AuInSn (R-3m)
functional: DFT-PBEsol
formation enthalpy: -0.21 eV atom⁻¹

MgGeAs2 (Pna2_1)
functional: PBEsol+D3
calculated Eg: 0.79 eV

MgCdZnO3 (P3m1), (11-20) surface, d_slab = 4.7 Å
functional: DFT (LDA)
calculated minimum direct band gap: 1.018 eV

Hf3ZrMn8 (P3m1)
functional: PET-OMat-S (machine-learned potential)
vt (polycrystal): 1.953 km/s
Debye temperature from elastic constants: 271.7 K

BaSrCa2F8 (P2/m)
functional: DFT-PBEsol
calculated Eg: 6.53 eV

SnSSe (Cm), 2D sheet, 1-layer-thick film
functional: r2SCAN+D3(BJ)
remark: doubtful
E_vac − E_CBM: 5.21 eV

Hf2ZrSe6 (P-3m1), P_Se defect (site 2 of 3), x_P = 4.17%
functional: rSCAN
remark: doubtful
net spin magnetisation per cell: 0.013 μ_B
maximum spin magnetic moment on a single atom: 0.001 μ_B

BaPtZnGa (R3m), (11-20) surface, d_slab = 4.4 Å
functional: DFT-PBEsol
average nearest-neighbor distance: 2.664 Å
z_max − z_min of the slab's atomic positions: 2.904 Å
separation of the closest pair of atoms: 2.462 Å